When Cu(Ag) Σ11 (332)/[1$\bar{1}$0] symmetric tilt grain boundary, fcc Cu host with Ag at the boundary (area per solute atom of 1.20 nm²) is calculated with r²SCAN (remark: not checked against measurements), the free-surface segregation energy, ΔE$_{seg}$^FS, relative to substitutional solute in bulk Cu, for the lowest-energy site on either fracture surface (negative = segregation favored) is -0.76 eV. When Pt segregant at the coincidence interface between Cu(111) and β-Si$_{3}$N$_{4}$(0001) (area per solute 0.50 nm², supercell with 9:1 surface cells, rotation angle 0°, in-plane strains in Si$_{3}$N$_{4}$ of -0.3% and -0.3%) is calculated with r²SCAN (remark: not checked against measurements; an idealized interface, with no sites tried inside the Si3N4; the conductor would break within itself first; the fracture surfaces are metastable), the surface segregation energy E$_{seg}$^surf relative to substitution in bulk Cu, solute on the Cu fracture surface (negative if bound) is -0.03 eV. When tin segregated at the Cu(111)∥Al-terminated wz-AlN(0001) coincidence interface (area per solute 0.72 nm², supercell with 13:9 surface cells, rotation angle 13.9°, in-plane strains in AlN of -2.2% and -2.2%) is calculated with r²SCAN (remark: not checked against measurements; an idealized interface, with no sites tried inside the AlN; the conductor would break within itself first), the surface segregation energy E$_{seg}$^surf relative to substitution in bulk Cu, solute on the Cu fracture surface (negative if bound) is -1.50 eV.